ZnAgLaAs₂ in P2₁/m, no. 11 was studied in DD-RSH-CAM with spin-orbit coupling, where its calculated electronic band gap equals 0.50 eV.